Computed values

With r2SCAN+rVV10, we obtain for the reaction O-Al(OiPr)2* + H2O → O-Al(OH)(OiPr)* + iPrOH (co-reactant's ligand exchange; following O-H* + Al(OiPr)3 → O-Al(OiPr)2* + iPrOH; the grafted Al is bonded to one O and two OH of the surface) on hydroxylated α-Al2O3(0001), with 15.3 bridging OH per nm² (1.37 nm² cell) a Bader charge of the reacting Al atom at the transition state of 2.60 e and a Bader charge of the reacting H atom at the transition state of 0.62 e.